formula & symmetry & case & functional & remark & result \\
\hline
Ga2Rh4La3 & C2/m & (010) face, 6.3 Å thick & r2SCAN & - & density of states within about 0.2 eV of the Fermi level 0.508 states/eV per atom \\
YGe & I41/amd & (001) face, 5.3 Å thick & r2SCAN+rVV10 & doubtful & density of states within about 0.2 eV of the Fermi level 0.692 states/eV per atom \\
Au2Ti & I4/mmm & - & r2SCAN & - & density of states within about 0.2 eV of the Fermi level 0.454 states/eV per atom; mean Fermi velocity 3.345 10⁵ m/s; spin polarisation near the Fermi level 44.19 %; largest spin moment on one atom 0.484 μB \\
TiIrAl2 & - & (100) film, about 8 Å thick & PBEsol & - & density of states within about 0.2 eV of the Fermi level 0.509 states/eV per atom \\
SnAuPd4 & C2/m & - & r2SCAN+D3(BJ)-ATM & - & density of states within about 0.2 eV of the Fermi level 0.376 states/eV per atom \\
ordered In0.5Ga1.5NSb & Cm & - & r2SCAN+SOC & - & density of states within about 0.2 eV of the Fermi level 0.123 states/eV per atom \\
Ga4Ca & C2/m & (010) face, 12.1 Å thick & SCAN+rVV10 & - & density of states within about 0.2 eV of the Fermi level 0.359 states/eV per atom \\
AuCo2Sc4 & R-3m & (0001) face, 21.3 Å thick & WC & - & density of states within about 0.2 eV of the Fermi level 0.637 states/eV per atom \\
Heusler AlNi2Hf & Fm-3m & - & HSE06 & - & density of states within about 0.2 eV of the Fermi level 0.526 states/eV per atom; mean Fermi velocity 4.933 10⁵ m/s \\
rock salt CrN & - & (001) face, 6.1 Å thick & rMS-RPBEl & not the ground state & density of states within about 0.2 eV of the Fermi level 0.739 states/eV per atom; spin polarisation near the Fermi level 95.66 %; largest spin moment on one atom 3.039 μB \\
Ni2LiSi & Fm-3m & (110) face, 3.9 Å thick & r2SCAN+rVV10 & - & density of states within about 0.2 eV of the Fermi level 0.311 states/eV per atom \\
Ti2WCu & P4/mmm & (110) surface, 8.9 Å film & r2SCAN & - & density of states within about 0.2 eV of the Fermi level 0.964 states/eV per atom \\